First-principles data

Formula, Space group, Theory, Remark, Energy of mixing from LiH4PCO3 and LiH4AsCO3 in the P21/c structure [meV/atom]
monoclinic Li₂H₈AsPC₂O₆, #4, DFT (PBEsol), doubtful: it includes the strain energy of another functional's geometry, 0.706